* tetragonal Na₂TeO₄ (space group I-42m, No. 121): SevenNet-0+D3(BJ) (machine-learned potential) min. optical phonon freq. at Γ (imag. as negative) 107.8 cm-1
* monoclinic Al₃GaP₂Sb₂ (space group C2, No. 5): PBEsol volume 24 Å³ per atom